First-principles data

| compound | case | theory | remark | result |
|---|---|---|---|---|
| clean molybdenum (110) versus OH-terminated amorphous SiO$_2$ (4.1 OH/nm²) | initial uptake of Mo(CO)6 after the inhibitor benzotriazole (100 Pa; a full layer wherever it stays), precursor partial pressure 10 Pa | transition-state theory on r²SCAN+rVV10 (no better than guessing on published processes) | this method missed its lab check on sticking probabilities; first steps on ideal surfaces, not a film's selectivity; one patch of a glass that a learned potential made; the limits are for a further step that takes 1 s or no time; the slab has a lower form; this approach missed its lab check on selectivity; uptake on Mo(110) is rough; uptake on SiO2 may be too low | lower bound on log10(r$_{uptake}$ on Mo(110) / r$_{uptake}$ on SiO$_2$) at 350 °C 8.1; upper limit of log10 of the uptake rate on Mo(110) over that on SiO$_2$ at 350 °C 10.3 |
| N_O defect in a-Ga-Zn-O (Ga/Zn = 1/5) | fourfold O site in the pristine host with Ga at 1.84 Å and Zn at 1.96, 2.06 and 2.15 Å, E$_F$ = E$_C$, ½N$_2$ and ½O$_2$ as references | DD-PBE0 | a learned potential made the glass; not checked against measurements, and a related check on crystals missed; one site in one model | E$_{form}$, charge state +1 6.71 eV; E$_{form}$, charge state -1 2.83 eV |